{"formula": "Li2TlCl3", "sg": "P-4m2", "xc": "mBEEF", "directionally averaged hole effective mass (harmonic mean) [mₑ]": 1.824}
{"formula": "Li2Ba2ThS5", "sg": "C2/m", "xc": "DFT-PBEsol", "ΔHf [eV/atom]": -1.91}
{"formula": "AgCoF4", "sg": "Cmmm", "xc": "DFT-PBEsol", "remark": "not the ground state; doubtful: the moment doesn't fit the electron count, so bands are partly filled on this k-mesh", "largest atomic spin magnetic moment [μB]": 2.880}
{"formula": "La2Pd3AgGe4", "sg": "C222", "case": "substitutional Ga on the Ge site (Ga_{Ge}) (site 1 of 3), sublattice concentration 1/12", "xc": "DFT-PBEsol", "density of states within about 0.4 eV of the Fermi energy [states/eV per atom]": 0.490}